solid Cu(C7H11N2)(C6H12) (C7H11N2 has SMILES CC([NH-])=CC1=NCCC1, C6H12 has SMILES C=CC(C)(C)C), molecular crystal, space group P212121, 4 formula units per primitive cell | r²SCAN+rVV10//rev-vdW-DF2 (remark: the same calculation in rev-vdW-DF2 missed its lab check on differences between like compounds; melting and decomposition are ignored) | decadic logarithm of the saturation pressure p_sat in Pa at 25 °C: -3.0 | decadic logarithm of the saturation pressure p_sat in Pa at 75 °C: -0.2 | decadic logarithm of the saturation pressure p_sat in Pa at 125 °C: 2.0 | decadic logarithm of the saturation pressure p_sat in Pa at 175 °C: 3.6 | sublimation temperature at 1 Torr vapor pressure: 403 K
Si3N4 on the polar faces of Al0.25Ga0.75N, Ga atom (bonded to 4 N at 1.92 to 1.95 Å; 2.2 Å from the defect's centre; 6.0 Å into the Al0.25Ga0.75N from the interface at the metal face (0001) of Al0.25Ga0.75N) at interstitial H (charge +1; 3.9 Å into the Al0.25Ga0.75N from the interface at the metal face (0001) of Al0.25Ga0.75N) in a stack | r²SCAN ΔSCF on HSE06 geometries (remark: atoms' shifts narrowly missed their lab check; one small model of the interface) | Ga 2p core-level shift (CLS) referenced to the same atom in the defect-free cell: 0.44 eV
amorphous In-Ga-Zn oxide (In:Ga:Zn = 5:1:6), metal atom (of those within 4 Å) whose 1s level changes most at an O vacancy (charge +2) | HSE06 ΔSCF on r²SCAN geometries (remark: not checked against measurements; a learned potential made the glass; without the cell's charged background, about 0.2 eV higher per unit of positive charge; some sites aren't minima in HSE06; some sites include a lasting rearrangement of the glass) | mean In 3d core-level binding-energy shift over 14 In sites (relative to the In mean in the defect-free film): 0.39 eV | min. ΔBE(In 3d) (14 In sites, vs. mean In BE of the defect-free film): 0.07 eV | In 3d binding energy minus its mean over In atoms in the defect-free film, highest of 14 sites where the atom in question is In: 0.78 eV | ΔE_B(In 3d) relative to the In average in the defect-free film (mean of the 7 sites coordinated to 4 O): 0.52 eV | ΔE_B(In 3d) relative to the In average in the defect-free film (mean of the 6 sites coordinated to 5 O): 0.28 eV
rearranged form of bare β-Si3N4(0001), one impact of a neutral 25 eV Br atom, incident along the normal, aimed at a point 0.1 Å from the highest Si atom, on a line that passes 0.10 Å from Si 0.6 Å below the top and 1.66 Å from N at the top, slab at 0 K | r²SCAN molecular dynamics (remark: one trajectory, not a mean) | kinetic energy of all atoms neither sputtered nor reflected at the end of the run (286 fs): 6.36 eV | rise in the system's potential energy when the run ends at 286 fs: 5.29 eV | energy lost to the surrounding solid (modeled as damping) by the end of the simulation at 286 fs: 13.28 eV